First-principles data

Calculations on the Y3Cu2Zn4 (001) surface (C2/m) (film thickness 7.6 Å) with r2SCAN+SOC yield a work function of 3.67 eV.

With r2SCAN, we obtain for the Ti2NbRu6Al3 (10-10) surface (P-3m1) (film thickness 7.4 Å) a density of states within about 0.2 eV of the Fermi level of 0.676 states/eV per atom.

With MS-PBEl, we obtain for BaPdSi3 (I4mm) a density of states within about 0.2 eV of the Fermi level of 0.374 states/eV per atom.

With r2SCAN+D3(BJ)-ATM, we obtain for the SrCuInS3 (001) surface (P21/m) (film thickness 8.1 Å) a theoretical smallest direct gap of 0.822 eV.

Calculations on Ag substituting for Ca in a sheet of CaMgSbI (1 in 8) with HLE17 (remark: doubtful) yield a work function of 7.28 eV.

Calculations on Ca2Pd6As3 (P-62m) with SevenNet-0 (machine-learned potential) yield a lowest optical phonon at the zone centre (negative if imaginary) of 52.48 cm⁻¹.

Calculations on the Co3NiCu3 (010) surface (Imm2) (film thickness 7.0 Å) with EAM (force field) yield a surface energy of 1.81 J/m².

With optB86b-vdW, we obtain for the Hf2VPt (110) surface (P4/mmm) (film thickness 6.9 Å) (remark: doubtful: it includes the strain energy of another functional's geometry) a surface energy of 2.22 J/m².